Simulation summary

the monoclinic Ga2PAs(1 0 0) surface (space group #12) (t_film = 19.7 Å) was studied in PBE+D3, where its valence band maximum below the vacuum level equals 4.5 eV.

Within SCAN, TiNbVTaO8 (space group Pm) (remark: doubtful: it includes the strain energy of another functional's geometry) is found to have an enthalpy of mixing ΔH_mix from the Pm end members TiNb2TaO8 and TiV2TaO8 of -51.30 meV atom⁻¹.

Within PBEsol, the tetragonal AlInN2(1 1 0) surface (space group #123) (t_film = 8.8 Å) is found to have an electron affinity χ of 3.3 eV.

Within PBEsol, orthorhombic La3Pt3In2Ga (space group #38) is found to have a volume per atom of 22 Å³ per atom.

Within PBEsol, a (100)-oriented film of MoO2 (thickness ~9 Å, S replacing the outermost O atoms) is found to have a mean nearest-neighbor separation of 2.000 Å, a z_max − z_min of the atomic positions of 9.988 Å and a minimum distance d_min from a substitution site to any atom in the rest of the slab of 2.314 Å.

A carbon substitutional on nitrogen in rhombohedral LaN3O6 (space group #160) (doped with 6.67% carbon) was studied in HSE06, where its computed largest spacing between adjacent energy levels near the Fermi level equals 3.464 eV, its computed ε(lowest unoccupied) − ε(highest occupied) equals 0.229 eV, its net μ_spin per cell equals 1 μB and its maximum local spin moment equals 0.082 μB.

Within r²SCAN, a lead substitutional on gold (site 1 of 2) in orthorhombic Cs4AgAu3O4 (space group #42) (on 1 of 9 sublattice sites) is found to have a net μ_spin per cell of 1 μB and a maximum local spin moment of 0.049 μB.

Within PBEsol, the rhombohedral GeSi3C3Sn(11-20) surface (space group #160) (t_film = 5.0 Å) is found to have a work function Φ of 4.6 eV.

Within SevenNet-0 (machine-learned potential), Si substituting for As in Rb3As (space group P63/mmc) (1 in 6) is found to have a substitutional energy of 2.2 eV.

trigonal Ti3Ta5C4 (space group #156) was studied in r²SCAN, where its average DOS within approximately ±0.4 eV of the Fermi level equals 0.579 states/eV per atom.

A neutral Te vacancy in Pt2SSe2Te (space group Cm) (36-atom cell) was studied in PBEsol, where its average DOS within approximately ±0.4 eV of the Fermi level equals 0.313 states/eV per atom.

Within HSE06, the orthorhombic ScAlN2(0 1 0) surface (space group #59) (t_film = 6.5 Å) is found to have an electron affinity χ of 2.1 eV.

Within PBEsol, tetragonal Hf2SnSiO8 (space group #119) is found to have a lattice parameter a of 6.681 Å, a c-axis length of 6.361 Å, a volumetric mass density of 7.390 g/cm^3, a mean nearest-neighbor separation of 1.839 Å and a mean nearest-neighbour (NN) distance of hafnium for a coordination number of 4 of 2.112 Å.

the monoclinic MgZnO2(0 1 0) surface (space group #12) (t_film = 7.5 Å) was studied in PW91, where its valence band maximum below the vacuum level equals 4.4 eV.

When SnO2 (P42/mnm) is measured, the ionisation energy is 7.9 eV (valence band maximum relative to vacuum). Within PBE+D3, the tetragonal rutile SnO2(1 0 0) surface (t_film = 7.2 Å) is found to have a valence band maximum below the vacuum level of 8.1 eV.

A neutral antimony vacancy defect in trigonal Al2AsSb (space group #156) (36-atom supercell, elemental reference states) was studied in PBEsol (remark: doubtful), where its E_f equals 2.5 eV.

Within MACE-MPA-0 (machine-learned potential), the (11-20) surface of CdZnSe2 (space group R3m) (4.2 Å film) is found to have a γ_surf of 0.2 J m⁻².

rhombohedral NaLiTa2O6 (space group #146) was studied in r²SCAN, where its E_form equals -2.9 eV per atom.

A (0 0 1) slab of karrooite (MgTi2O5) (space group #63) (t_film = 10.1 Å) was studied in LDA (remark: doubtful: it includes the strain energy of another functional's geometry), where its γ_surf equals 1.6 J m⁻².

A two-dimensional (2D) nanosheet of rhombohedral In2SeS (space group #160) (1L nanosheet) was studied in PBE+D3(BJ) (remark: doubtful), where its electron affinity χ equals 4.3 eV.

In the lab, TiO2 (rutile, P42/mnm) shows an electron affinity of 4 eV (single crystal, vacuum-reduced n-type, derived using Au work function 4.9 eV, Au Schottky barrier height). The (001) surface of TiO2 (space group Pnma) (9.0 Å film) was studied in PBE, where its electron affinity χ equals 3.9 eV.

Within PBEsol, monoclinic Ga2AlP2As (space group #8) is found to have a lowest zone-center optical phonon frequency (negative if imaginary) of 86.40 cm⁻¹.

the vacancy-ordered double perovskite Cs2HfCl6(1 1 1) surface (t_film = 11.9 Å) was studied in PBE, where its electron affinity χ equals 2.5 eV.

The (11-20) surface of InGaO3 (space group R3c) (10.5 Å film) was studied in PBE, where its valence band maximum below the vacuum level equals 7.1 eV.

the trigonal Si2GeSn(11-20) surface (space group #156) (slab thickness 6.1 Å, H-passivated) was studied in PBEsol, where its computed band gap Eg equals 1.8 eV.

A cadmium substitutional on indium (site 1 of 2) in trigonal InGa2N3 (space group #156) (on 1 of 6 sublattice sites) was studied in PBE (remark: doubtful: it includes the strain energy of another functional's geometry), where its substitutional energy equals 1.8 eV.

Within PBE, the rhombohedral Ba3Al3SiGe2(10-10) surface (space group #155) (t_film = 8.7 Å) is found to have a mean nearest-neighbor separation of 2.836 Å, a slab thickness between the outermost nuclei of 7.186 Å and a smallest interatomic separation of 2.433 Å.

the monoclinic MoP2(1 0 0) surface (space group #12) (t_film = 3.7 Å) was studied in r²SCAN, where its average DOS within approximately ±0.2 eV of the Fermi level equals 0.620 states/eV per atom.

Within MACE-MPA-0 (machine-learned potential), a neutral platinum vacancy defect (6-fold site) in tetragonal NiPt3Si4 (space group #107) (32-atom supercell, elemental reference states) is found to have an E_f of 2.0 eV.

A tellurium substitutional on chlorine in monoclinic H4CoO2Cl2 (space group #12) (doped with 25% tellurium) was studied in WC (remark: doubtful: the moment doesn't fit the electron count, so bands are partly filled on this k-mesh), where its net μ_spin per cell equals 4.814 μB and its maximum local spin moment equals 2.220 μB.

the monoclinic Bi2Sb2SeTe5(0 1 0) surface (space group #8) (t_film = 4.3 Å) was studied in PBEsol, where its γ_surf equals 0.3 J m⁻².

Within WC, WMo2 (space group P-3m1) (under +1.2% of biaxial strain in the (0001) plane ({111} on the underlying cubic axes)) is found to have an average DOS within approximately ±0.4 eV of the Fermi level of 0.615 states/eV per atom.